DFT results

[DFT (r2SCAN)] Zn3Y2Si (space group P3m1): formation energy = -0.55 eV/atom
[r²SCAN+rVV10] CuBr (space group Cmcm): formation energy = -0.28 eV/atom [expt.: CuBr (F-43m): formation enthalpy -105.6 kJ/mol (298 K)]
[r²SCAN+rVV10] Hf2Ge2Te5Se (space group P3m1): formation energy = -0.67 eV/atom
[r²SCAN+rVV10] MgBe2Cl6 (space group C2/c): formation energy = -1.81 eV/atom
[DFT (r2SCAN)] SmPrO2Te (space group P4/nmm): formation energy = -3.18 eV/atom
[DFT (r2SCAN)] AlB2-type ZrB2: formation energy = -1.07 eV/atom [expt.: formation enthalpy -78 kcal/mol, or -1.13 eV/atom (C32, 298 K)]
[r²SCAN+rVV10] HfTiCF2 (space group P3m1): formation energy = -2.40 eV/atom
[hybrid DFT (HSE06)] wurtzite InN (space group P6_3mc): formation energy = 0.07 eV/atom [expt.: formation enthalpy -4.8 kcal/mol (298 K)]
[DFT (r2SCAN)] YMgNi (space group Cmcm): formation energy = -0.29 eV/atom
[DFT (r2SCAN)] Ti3B4C (space group R-3m): formation energy = -1.07 eV/atom
[DFT (r2SCAN)] BeLi2SiO4 (space group I-4): formation energy = -2.81 eV/atom
[r²SCAN+rVV10] hexagonal BiRb3: formation energy = -0.48 eV/atom
[DFT (r2SCAN)] Ba2GeS3F2 (space group Pnma): formation energy = -2.45 eV/atom
[DFT (r2SCAN)] VO2F (space group Cc): formation energy = -2.64 eV/atom
[DFT (r2SCAN)] CdK2F4 (space group I4/mmm): formation energy = -2.75 eV/atom
[r²SCAN+rVV10] CdNO3Cl (space group P2_1): formation energy = -0.79 eV/atom
[r²SCAN+D4] GaSeI (space group P3m1): formation energy = -0.60 eV/atom
[DFT (r2SCAN)] Zn2Ba2As2O (space group P-6m2): formation energy = -1.39 eV/atom
[DFT (r2SCAN)] PdNb2 (space group P-3m1): formation energy = 0.06 eV/atom
[DFT (r2SCAN)] NiH (space group P63/mmc): formation energy = 0.00 eV/atom [expt.: NiH (Fm-3m): formation enthalpy -4.4 kJ/mol]
[DFT (r2SCAN)] Tl2Li5 (space group R-3m): formation energy = -0.27 eV/atom
[DFT (PBEsol)] Ru2ThSiC (space group Cmcm): formation energy = -0.63 eV/atom
[rev-vdW-DF2] IrTlI6 (space group R-3): formation energy = -0.11 eV/atom
[DFT (r2SCAN)] Li4C2H3 (space group P-6m2): formation energy = -0.22 eV/atom